gaseous LaI2, name: lanthanum diiodide / ωB97M-V//ωB97X-D3(BJ) / La(6s) character of the attached electron's orbital at the anion's equilibrium geometry: 64 % / La(5d) character of the attached electron's orbital at the anion's equilibrium geometry: 32 % / √⟨r²⟩ of the excess-electron orbital at the anion's equilibrium structure: 2.5 Å